We ran r2SCAN ΔSCF on r2SCAN+rVV10 geometries on a surface Ru atom (bonded to H, 6 Al and 4 Ru, and to Si of the adsorbate; 0.1 Å above the adsorbate-free surface's top heavy atom; one of 4 alike) beside reacted Si2H6 (split into 2 × SiH (on Ru) and 4 × H (on Ru)) on clean RuAl(110) (surface concentration Γ = 1.00 nm⁻²) (remark: its lab check passed, but had no case like this; other products may be lower) and found that its core-level Ru 3d5/2 binding-energy shift (relative to the substrate's own line) is 0.38 eV, its initial-state part of the Ru 3d5/2 shift (relative to the substrate's own line) is 0.28 eV and its final-state (screening) part of the Ru 3d5/2 shift (relative to the substrate's own line) is 0.10 eV.